| Formula | Space group | System | Functional | Remark | ω_max(Γ) [cm-1] |
|---|---|---|---|---|---|
| CdSiBi2 | I-42d | under uniaxial strain of -1% in the [100] direction | DFT (LDA) | without LO-TO splitting | 306 |